Calculated properties

r2SCAN+rVV10 gives an Al atom (in C4H10AlO; bonded to C and O, and to 3 O of the surface) of reacted AlMe2(OiPr) (split into C4H10AlO (on Ga and O) and CH3 (on Ga)) on bare β-Ga2O3 (010) surface (adsorbate coverage of 0.73 per nm²) (remark: the surface is metastable, as it has a lower form; other products may be lower) a d(Al–C) of 1.95 Å, a d(Al–O) of 1.99 Å, a min. Al-O bond length (to surface) of 1.82 Å, an Al-O bond length to surface (max) of 2.09 Å and a vertical position with respect to the top non-H surface atom prior to adsorption of 1.3 Å. r2SCAN ΔSCF gives an O atom (neighbours Ga at 1.86 Å (which has 4 O), Ga at 1.87 Å (5 O), Ga at 1.91 Å (4 O); 3.06 Å from the defect) at an O vacancy (charge +2; the missing O was bonded to 2 Ga; nearest metals Ga at 1.9 Å, Ga at 2.7 Å, Ga at 2.8 Å, In at 2.8 Å and Ga at 3.1 Å) in amorphous indium-gallium oxide (1:2 In:Ga) (remark: not checked against measurements; a learned potential made the glass; without the cell's charged background, about 0.2 eV higher per unit of positive charge) an O 1s core-level binding energy shift relative to the O average in the defect-free film of 0.53 eV. r2SCAN gives erbium replacing cerium (ErCe) in ceria (ceric oxide) in Fm-3m an erbium Bader net charge at a total defect charge of +2 of 2.22 e, an erbium Bader net charge at a total defect charge of +1 of 2.23 e and an erbium Bader net charge at a total defect charge of -1 of 2.24 e. r2SCAN predicts that wz-AlN:In,Lu with 8.33% In and 8.33% Lu as percentages of all cation sites (zero external stress, single Al40In4Lu4N48 SQS cell, lowest-lying free (unconstrained) switching path found, 48-f.u. cell) (remark: not checked against measurements) has a ferroelectric switching barrier of 83.3 meV per formula unit. RPBE//r2SCAN+rVV10 predicts that the ligand transfer F* + TiBr4 → Br* + TiFBr3, which hands Br to a top Zn atom (originally bonded to 4 F and 1 O) on (10-10) surface of fluorinated wurtzite-type ZnO, 11.9 F atoms/nm² (periodic surface cell, 1.34 nm² in area) (remark: r2SCAN+rVV10 missed its lab check on barriers; a higher saddle may lie on the way; a lower path may exist; the barrier may be largely the molecule's release from another site; the surface is metastable, as it has a lower form) has an E_TS − E_separated reactants of 0.58 eV and an E_TS − E_products(ads) of 0.58 eV. r2SCAN predicts that a Zn atom (bonded to 4 O; 3.74 Å from the defect) at an O vacancy (charge +2; the missing O was bonded to 1 In and 2 Ga; nearest metals Ga at 2.1 Å, Ga at 2.2 Å, In at 2.8 Å, In at 3.4 Å and In at 3.5 Å) in amorphous In-Ga-Zn oxide (In:Ga:Zn = 3:1:1) (remark: such values missed their lab check; a learned potential made the glass) has a ⁶⁷Zn NMR quadrupolar coupling parameter C_Q of -23.4 MHz and an EFG tensor asymmetry of 0.81. harmonic transition-state theory on r2SCAN+rVV10//rev-vdW-DF2 predicts that the reaction Ru(CH2CHCHCH2)(PhEt)* + O* → Ru(cyclo[C(CHCH3)CHCHCHCHCH])(CH2CHCHCH2)* + OH* on Ru(0001) precovered with 7.5 O per nm² (1.59 nm² cell, PhEt: ethylbenzene) (remark: the same calculation in rev-vdW-DF2 missed its lab check on clean surfaces' barriers; an adsorbate's ring lies on the surface, and has nearly left its metal; an adsorbed state may be short-lived; the barrier may be far too high, as the path may not begin at the reactant's lowest pose; the barrier may be too low, as DFT didn't follow the whole path; may be too fast, as any rise to the separated fragments isn't counted) has a common logarithm of the rate constant of the forward reaction in s⁻¹ per site, at 200 °C and unit coverages of 0.4, a common logarithm of the rate constant of the forward reaction in s⁻¹ per site, at 300 °C and unit coverages of 2.6 and a common logarithm of the rate constant of the forward reaction in s⁻¹ per site, at 400 °C and unit coverages of 4.1. optB88-vdW//rev-vdW-DF2 gives the decomposition Mo((CH3)3CN)2(N(CH3)2)2(a) → Mo((CH3)3CN)2(CH3NCH2)(N(CH3)2)(a) + H(a) on pre-covered Mo(321), 5.4 CO nm⁻² (slab area 1.67 × 10⁻¹⁴ cm² per cell) (remark: the same calculation in rev-vdW-DF2 missed its lab check on clean surfaces' barriers; the barrier may be far too high, as the path may not begin at the reactant's lowest pose) a forward activation barrier from the adsorbed reactant of 1.01 eV and an E_TS relative to the gas-phase reactant of -2.51 eV. HSE06 predicts that the boron–hydrogen complex (B(C)–H(i)) in 4H-carborundum (k configuration on the C sublattice, M(q = -1) = 1 μ_B, M(q = -2) = 0 μ_B) (remark: one charge is never the lowest (negative U); the pair isn't bound at some charges; one vibration describes it poorly; such values missed their lab check) has a Huang–Rhys factor S for relaxation in charge state -1 from the geometry of charge state -2 of 9.9, an effective phonon energy at charge -1, -1/-2 configuration coordinate of 97 meV, an effective phonon energy at charge -2, -1/-2 configuration coordinate of 103 meV and an emission linewidth at 0 K for hole capture by the -2 charge state of 0.46 eV. PBEsol on r2SCAN geometries predicts that one impact of a neutral 50 eV Ar atom on amorphous Si3N4 with NH2 and NH (rearranged configuration) (75° from the surface normal, b = 0.93 Å from H (0.8 Å below top) and b = 1.55 Å from N (1.4 Å below top), T_slab = 0 K, at the peak-force instant of the projectile) (remark: not checked against measurements; one trajectory, not a mean; a learned potential made the glass) has an E_pot relative to the resting slab plus the isolated projectile of 5.09 eV. HSE06-D3(BJ)//r2SCAN+rVV10 gives the reaction Zr* + 4 F* + 4 CF3COOH(g) → Zr vacancy + Zr(CF3COO)4(g) + 4 HF(g) at a top Zr atom (originally bonded to 6 F; already out on the surface, 6.4 Å from its lattice site) on fluorinated monoclinic ZrO2(-111) surface at a F coverage of 18.0 nm⁻² (reconstructed surface, 1.33 nm² cell) (remark: r2SCAN+rVV10 missed its lab check on which materials etch; the surface has many rebuilt forms, and lower ones may exist; the surface is metastable, as it has a lower form) a ΔE_rxn per atom removed (overall reaction) of 3.35 eV. PBEsol on r2SCAN geometries predicts that an extra Pt atom in amorphous Cu50Zr50 (relaxed from the largest voids, mean over sites) (remark: not checked against measurements; a learned potential made the glass; other atoms move most in some hops) has a solution energy at the transition state of the lowest-barrier hop (bulk Pt reference) of -0.75 eV. PBEsol gives the fcc Rh Σ5(001) twist GB with Ni solute (1.38 solutes per nm² of boundary) (remark: the same calculation in r2SCAN missed its lab check) a most negative segregation energy among the sites, from the most stable site in bulk Rh (negative = attractive) of -0.18 eV. PBEsol ΔSCF on r2SCAN+rVV10 geometries gives a Cl atom (bonded to Si; Cl-Si 2.04 Å; one of 4 alike) of intact adsorbed Si2Cl6 on clean Ge(100)-p(2×2) with buckled dimers (adsorbate coverage of 0.78 per nm²) (remark: its lab check passed, but had no case like this; at best metastable, as a reacted form is lower) a Cl 2p3/2 binding energy (referenced to the vacuum level of the adsorbate-free surface, calibrated to one measured line) of 204.19 eV. HSE06 on r2SCAN geometries predicts that an O atom (bonded to 1 In, 1 Ga and 1 Zn; 2.67 Å from the defect) at an O vacancy (charge 0; the missing O was bonded to 1 In and 2 Ga; nearest metals Ga at 1.6 Å, In at 1.9 Å, Ga at 2.4 Å, Zn at 2.8 Å and In at 3.6 Å) in amorphous In-Ga-Zn oxide (In:Ga:Zn = 1:2:1) (remark: such values missed their lab check; a learned potential made the glass) has a C_Q(¹⁷O) of 2.96 MHz. PBE0-D3(BJ)/SMD//B3LYP-D4 gives the rupture of the Si–N linkage upon OH⁻ attack on Si(OH)3–NH2 (a molecular model of silicon nitride) in aqueous media (microsolvated by 2 extra waters, 1 mol/L etchant, associative route) (remark: this method missed its lab check; the change with temperature is unreliable; ωB97M-V's Si-N barriers are far below those from measured etch rates) a log10 k (Eyring, per bond, k in s⁻¹, 80 °C, 1 M etchant) of 5.1. RPBE on r2SCAN geometries predicts that calcium diffusion via vacancies in TiSi2 (titanium disilicide) in Fddd (replacing silicon, with a silicon-site vacancy as its partner, axes labelled in order of increasing length a, b, c) (remark: not checked against measurements) has an impurity–vacancy binding energy (positive if attractive) of 1.36 eV. r2SCAN gives an O atom (bonded to 3 In and 1 Zn; 2.69 Å from the defect) at an O vacancy holding one H (charge -1; as H on metal; the missing O was bonded to 3 In and 1 Zn; nearest metals In at 2.1 Å, In at 2.1 Å, In at 2.4 Å, Zn at 2.4 Å and Zn at 3.0 Å) in amorphous form of InGaZnO4 (remark: not checked against measurements; a learned potential made the glass; it may ionize in a larger cell; metals trap two of the electrons, and in HSE06 such forms are almost never as stable as charge +1; without the cell's charged background, about 0.2 eV higher per unit of positive charge; with the core hole its sign may differ) an O 1s binding energy shift without final-state effects, relative to the O average in the defect-free film of -0.14 eV and an initial-state O 1s core-level shift (CLS) from the same atom's binding energy in the pristine structure of -0.01 eV. HISS + one-dimensional multiphonon theory with HSE06 coupling predicts that the beryllium–zinc complex (BeGa–ZnGa) in GaN (gallium mononitride) (μ_tot(q = +1) = 1 μB, μ_tot(q = 0) = 0 μB) (remark: one charge is never the lowest (negative U); such values missed their lab check badly, and real capture can be far faster) has a σ_p(T = 300 K) for direct multiphonon capture of a hole at a defect of charge 0 of 3.4e-15 cm². PBEsol predicts that adsorbed H* on the (110) facet of RuAl (ruthenium monoaluminide) in Pm-3m (bulk-terminated stepped (5 4 -1) surface, step edge along [1-11], terrace width 10.9 Å, one H per 10.3 Å of step length, step site coordinated to 1 Ru at the foot of the step and 1 Ru on the terrace) (remark: not checked against measurements) has an energy relative to the most stable terrace site of 0.04 eV. PBEsol predicts that Ga-La co-doped h-BN-like AlN (16.7% Ga, 16.7% La of cation sites), constrained to be planar (cell and ions relaxed to zero stress, single Al32Ga8La8N48 SQS cell) (remark: not checked against measurements) has an a-axis lattice constant of 3.469 Å and a lattice constant c of 4.486 Å. HSE06 (relaxed in HSE06) gives a-Ga-Zn-O (Ga:Zn = 5:1) containing an F_i defect (site where it relaxes to a fluoride ion in charge state -1, F coordinated to two Ga atoms at 1.94 and 1.95 Å, E_F at the CBM, relative to ½F2) (remark: a learned potential made the glass; not checked against measurements; one site in one model) a defect formation energy E^f[X^q] for q = -1 of -3.49 eV. HSE06 gives Ge on Al's site next to Mg on Al's site in alpha-Al2O3 in R-3c (charge +1, spin 1/2, about C1 symmetry, nucleus: O with 4 Al at 1.84 to 2.06 Å, 2.73 Å from the atom with the most spin) (remark: HSE06, which gave the structure, may spread the hole too far) an oxygen-17 hyperfine interaction tensor eigenvalue closest to zero of 5.24 MHz, a ¹⁷O HFC principal value A_ii (second largest in magnitude) of 5.33 MHz, a largest-magnitude principal value of the ¹⁷O hyperfine tensor of -18.5 MHz and a core contribution to the ¹⁷O Fermi contact term of 6.42 MHz. r2SCAN on r2SCAN+rVV10 geometries predicts that a surface O atom (bonded to H and Si, and to Ga of the adsorbate; donating an H bond to O; 0.1 Å below the adsorbate-free surface's top heavy atom) beside the adsorbed product of the step O-Ga(NMe2)2* + H → O-Ga(NMe2)(NMeCH2)* + H2 (earlier: Ga(NMe2)3 monomer binds at O-H and loses NMe2 as HNMe2) on α-cristobalite SiO2(101) with 4.9 single silanols per nm² (coverage 0.61 per nm²) (remark: the product may have lower forms) has an O Bader charge (ground state) of -1.46 e and a Bader charge on core-ionised O, counting the hole's positive charge of -0.93 e. r2SCAN+rVV10 gives an O dangling bond (backed by two Al) with added H near the interface of amorphous Al2O3 on monolayer WSe2 (1.5 Å into the amorphous Al2O3 from interface 1) (remark: one site in one model; a lower structure may be missing; not checked against measurements) a binding energy (positive if bound) relative to interstitial H 4.8 Å into the amorphous Al2O3 (Fermi level at the VBM of monolayer WSe2) of 1.90 eV, a binding energy (positive if bound) relative to interstitial H 4.8 Å into the amorphous Al2O3 (Fermi level at mid-gap of monolayer WSe2) of 1.90 eV and a binding energy (positive if bound) relative to interstitial H 4.8 Å into the amorphous Al2O3 (Fermi level at the CBM of monolayer WSe2) of 1.67 eV. r2SCAN+rVV10 gives monoclinic P21/c ZrO2 with 6.25% cation-site Nd doping and 1.56% of O sites vacant for charge compensation (Zr30Nd2O63 SQS supercell, one configuration, matched to the polar phase's (001) plane at -2% biaxial strain, own lowest-energy orientation) (remark: not checked against measurements) a mean static dielectric constant at fixed strain of 19.4, a static ε_zz at fixed strain, z along the film normal, the long axis along z and the twofold axis normal to z of 16.8, an average ion-clamped dielectric constant ε_∞ of 4.89, a lowest principal static κ at fixed strain of 16.6, a median principal value of the static relative permittivity tensor, constant strain of 20.2 and a highest principal static k value at fixed strain of 21.3. r2SCAN+rVV10 gives isolated Zr atom on defective free-standing ML 1T-HfS2 (one V_S, upper S sublayer) (adsorption minimum, atom coming from beneath the sheet) (remark: this method missed its lab check) a z (mid-plane of the sheet = 0) of -2.24 Å. PBEsol on rescaled r2SCAN geometries predicts that N at a vacancy trap on the Ta sublattice of AlCTa2 in P63/mmc (N adjacent to 3 Al and 1 Ta, including the cost of creating the vacancy, NH3 as N source with H2 as by-product, elemental reservoir for the removed Ta) (remark: not checked against measurements; a site further from the vacancy may bind it more) has a solution energy without ZPE correction of 4.04 eV and a solution energy including r2SCAN zero-point energy of 3.65 eV. ωB97X-D3(BJ) predicts that the reactant complex of the gas-phase oxidative addition Ir(EtCp) + HBr → IrH(EtCp)Br (total spin 1) has a length of the Br–H bond that is cleaved in the reaction of 1.43 Å, a Mayer bond order of the reaction's scissile Br–H bond of 0.93, a r(Ir–Br) for the bond made in the reaction of 2.45 Å, an Ir–Br Mayer BO (bond made in the reaction) of 0.57, a r(Ir–H) for the bond made in the reaction of 3.17 Å and an Ir–H Mayer BO (bond made in the reaction) of 0.00. r2SCAN gives platinum replacing aluminum (PtAl) in ordered In0.25Al0.75P in P-43m (chemically ordered alloy) a r_min(Pt–P), charge state q = -2 of 2.36 Å and a Pt off-site displacement, q = -2 of 0.02 Å. PBEsol predicts that cation-codoped polar orthorhombic Hf0.5Zr0.5O2 containing La (6.25% of cation sites) and Ta (6.25% of cation sites) (ε_biax = +2%, (001) film, one Hf14Zr14La2Ta2O64 SQS, monodomain, axes: 1 long, 3 along P (P = 0 in fluorite)) (remark: not checked against measurements) has a second-order elastic constant C44 of 75 GPa, a second-order elastic constant C55 of 55 GPa and a second-order elastic constant C66 of 90 GPa. HSE06 on r2SCAN+rVV10 geometries gives Sr/Ta co-doped tetragonal HfO2 (P42/nmc) with 3.12% Sr and 6.25% Ta on the cation sites (cell and ions relaxed to zero stress, single Hf29Ta2SrO64 SQS cell) (remark: not checked against measurements; the tetragonal cell is distorted, and is tetragonal only on average) a theoretical bandgap (counting any defect levels) of 5.4 eV.